First-principles data

At the r²SCAN+rVV10 level, the band of the symmetric C-H stretch of CH3 bonded to C (3 modes per cell) at the reacting site after the step Si-H* + Hf(NEtMe)4 → Si-Hf(NEtMe)3* + HNEtMe on (111) face of silicon with one hydrogen atom chemisorbed on each outermost atom (lateral cell size 1.2 nm²) (remark: not checked against measurements; this method's intensities are noisy on Si and Ge, and weak ones by twofold or more; the product may have lower forms) shows an infrared intensity (per cell, field normal to the surface) of 0.0 km/mol.